Computed values

With PBEsol, we obtain for C<sub>2</sub>KO<sub>6</sub>Sc in R-3, #148 a strong-absorption edge at α = 10 × 10⁴ cm⁻¹ of 4.730 eV, a R(589 nm) of 8.395 %, a real refractive index (589 nm) of 1.816, an optical extinction coefficient at a wavelength of 589 nm of 0.000, a real refractive index (193 nm) of 1.720 and an optical extinction coefficient at a wavelength of 193 nm of 0.763. With PBEsol+SOC, we obtain for ordered MnGa<sub>0.5</sub>Al<sub>0.5</sub> in P4/mmm, #123 a density of states N(E) averaged over approximately E<sub>F</sub> ± 0.2 eV of 0.809 states/eV per atom, a highest spin magnetic moment among all atomic sites of 1.830 Bohr magnetons and a maximum magnitude of the site-projected orbital moment of 0.031 Bohr magnetons. Calculations on Cu2 In1 Mn1 Se4 in I4̄2m with PBEsol yield a total magnetic moment per atom of 0.5 μ_B/atom. Calculations on Ge<sub>4</sub>NiPd<sub>5</sub> in Pm, #6 with r2SCAN yield a volume of 16 Å³/atom. Calculations on SrPd2Si2 in P4/nmm with r2SCAN+D3(BJ)-ATM yield a volume of 18 Å³/atom. Calculations on CCl3F3Ge in C2/m (+3% uniaxial strain along [100], other dimensions held) with DD-r2SCANH yield a calculated smallest valence-to-conduction band gap at the same k-point of 9.433 eV. Calculations on F<sub>6</sub>PtSr in Fm-3m, #225 ((001) biaxial strain, ε = +3%) with SevenNet-0 (machine-learned potential) yield a strain energy of 14.25 meV/atom and a mean biaxial stress (tension positive) of 3.112 GPa. Calculations on Al<sub>3</sub>Pt<sub>2</sub> in P-3m1, #164 (+2.25% [0001]/[1-100] shear strain) with HSE06 yield a density of states N(E) averaged over approximately E<sub>F</sub> ± 0.2 eV of 0.148 states/eV per atom. With rev-vdW-DF2, we obtain for ordered In<sub>0.5</sub>Ga<sub>0.5</sub>Cl<sub>3</sub> in C2, #5 an electron effective mass m* of 0.50 m_e. With PET-OMat-S (machine-learned potential), we obtain for GeSb2S2Te2 in Pmm2 a lowest ω<sub>opt</sub>(Γ) (< 0 if imaginary) of -162.9 cm-1. Calculations on S<sub>3</sub>SrY<sub>2</sub> in P-3m1, #164 (initial symmetry P-3m1, configuration 2) with PBEsol yield a density of states N(E) averaged over approximately E<sub>F</sub> ± 0.2 eV of 0.330 states/eV per atom and an E − E(P-3m1, form 1) of -3.190 meV/atom. With PBEsol, we obtain for Mn2Co3Al in P-3m1 a calculated bandgap energy of 0.0 eV. Calculations on C<sub>3</sub>H<sub>9</sub>ClSn in P2<sub>1</sub>/m, #11 (under 2 GPa) with HSE06+D3 yield an electron effective mass m* of 1.32 m_e. With PBEsol+DMFT, we obtain for MoS<sub>2</sub>Se<sub>2</sub>W in P3m1, #156 a maximum PM-phase persistent d-shell moment of 0.000 Bohr magnetons and a maximum equal-time d-shell moment of 1.741 Bohr magnetons. With GAM, we obtain for LaZr2Sn in Cmcm a formation energy of -0.3 eV atom⁻¹. With PBEsol, we obtain for NiRuSi<sub>3</sub>V in R3m, #160 a density of states N(E) averaged over approximately E<sub>F</sub> ± 0.2 eV of 0.567 states/eV per atom.